| crystal | system | method | isotropic ¹⁴N hyperfine coupling a [MHz] | axial ¹⁴N hyperfine coupling b (A∥ = a + 2b) [MHz] | quadrupole coupling eQVzz/h of ¹⁴N [MHz] | net spin on the atom (in its Voronoi cell) [electrons] |
|---|---|---|---|---|---|---|
| wurtzite AlN | Hf–Zn complex (Hf_Al–Zn_Al), charge +1, spin 1/2, about Cs symmetry, nucleus: N with 4 Al at 1.89 to 1.90 Å, 2.92 Å from the atom with the most spin | DD-PBE0 on HSE06 geometries | 2.58 | 2.75 | 0.34 | 0.048 |